Computed values

We ran PET-OMat-S (machine-learned potential) on double perovskite Sr₂IrCoO₆ in #87 (remark: without LO-TO splitting) and found that its top zone-centre optical mode is 683 cm^-1. When Ti₂SiGe in #12 (biaxially strained by -1.2% in the (001) plane) is calculated with PBE (remark: without LO-TO splitting), the top zone-centre optical mode is 362 cm^-1.